Calculated properties

1. La2RuAgIn (space group P21/m): r²SCAN average La Bader charge 1.25 e, average Ru Bader charge -1.30 e, average Ag Bader charge -1.03 e, average In Bader charge -0.18 e
2. In₂SiS₃ (space group P1̄): r2SCAN+rVV10 average In Bader charge 0.65 e, average Si Bader charge 2.68 e, average S Bader charge -1.33 e
3. Bi₂Ba₆PSe (space group P2₁/c): r2SCAN+rVV10 average Ba Bader charge 1.22 e, average Bi Bader charge -1.94 e, average P Bader charge -1.94 e, average Se Bader charge -1.52 e
4. TlSb₃S₅ (space group P2₁/c): r2SCAN+rVV10 average Tl Bader charge 0.65 e, average Sb Bader charge 1.24 e, average S Bader charge -0.87 e
5. Ba2Ga5Ge (space group Cmcm): r²SCAN average Ba Bader charge 1.22 e, average Ga Bader charge -0.30 e, average Ge Bader charge -0.96 e
6. SnCaSb₂ (space group I4/mcm): r2SCAN+rVV10 average Ca Bader charge 1.41 e, average Sn Bader charge 0.30 e, average Sb Bader charge -0.86 e
7. copper germanium sulfide (space group Fdd2): r²SCAN average Cu Bader charge 0.55 e, average Ge Bader charge 1.30 e, average S Bader charge -0.80 e
8. In₂AuAgS₄ (space group I4̄2m): r2SCAN+rVV10 average Ag Bader charge 0.43 e, average Au Bader charge 0.18 e, average In Bader charge 1.33 e, average S Bader charge -0.82 e
9. In₂ScY (space group P4/mmm): r²SCAN average Y Bader charge 1.34 e, average Sc Bader charge 1.24 e, average In Bader charge -1.29 e
10. Y2MgSe4 (space group Pnma): r2SCAN+rVV10 average Y Bader charge 2.00 e, average Mg Bader charge 1.65 e, average Se Bader charge -1.41 e
11. Zn₂Sb (space group C2/m): r²SCAN average Zn Bader charge 0.13 e, average Sb Bader charge -0.27 e
12. SnCrCdS₄ (space group Imma): r²SCAN average Cd Bader charge 0.95 e, average Cr Bader charge 1.40 e, average Sn Bader charge 1.43 e, average S Bader charge -0.95 e
13. Ni3Pt2 (space group I4/mmm): r²SCAN average Ni Bader charge 0.15 e, average Pt Bader charge -0.23 e
14. V6RuRh5 (space group P2/m): r²SCAN average V Bader charge 1.05 e, average Ru Bader charge -1.06 e, average Rh Bader charge -1.04 e
15. TmMn2 (space group P63/mmc): r²SCAN average Tm Bader charge 1.29 e, average Mn Bader charge -0.64 e
16. Mg6PtGa2 (space group P-62m): r²SCAN average Mg Bader charge 1.48 e, average Pt Bader charge -3.83 e, average Ga Bader charge -2.53 e
17. Ra5TeS4 (space group C2/m): r2SCAN+rVV10 average Ra Bader charge 1.48 e, average Te Bader charge -1.41 e, average S Bader charge -1.50 e
18. CaHfCu2 (space group P4/mmm): r²SCAN average Ca Bader charge 1.28 e, average Hf Bader charge 1.41 e, average Cu Bader charge -1.35 e
19. MgPdCuAg (space group F-43m): r²SCAN average Mg Bader charge 1.59 e, average Pd Bader charge -0.99 e, average Cu Bader charge -0.02 e, average Ag Bader charge -0.59 e
20. Fr₃P₂Cl₉ (space group P3̄m1): r2SCAN+rVV10 average Fr Bader charge 0.89 e, average P Bader charge 1.27 e, average Cl Bader charge -0.58 e
21. BiIn₅ (space group Cmmm): r²SCAN average In Bader charge 0.06 e, average Bi Bader charge -0.31 e
22. CoCa₂Ge₂ (space group C2/m): r²SCAN average Ca Bader charge 1.34 e, average Co Bader charge -0.31 e, average Ge Bader charge -1.19 e
23. Ra₂EuB₂O₆ (space group C2/m): r²SCAN average Ra Bader charge 1.63 e, average Eu Bader charge 1.62 e, average B Bader charge 2.38 e, average O Bader charge -1.61 e
24. Li4HfRuO6 (space group C2): r²SCAN average Li Bader charge 0.90 e, average Hf Bader charge 2.63 e, average Ru Bader charge 1.74 e, average O Bader charge -1.33 e